Simulation summary

| Formula | Symmetry | Theory | Remark | Enthalpy of mixing ΔH_mix from the C2/c end members Ba2SnTe3 and Sr2SnTe3 [meV per atom] |
|---|---|---|---|---|
| Ba3SrSn2Te6 | P1 | hybrid DFT (HSE06) | doubtful: the cells may differ in a second way, such as a distortion that only some of them made, so their differences needn't come from the stated change | 2.022 |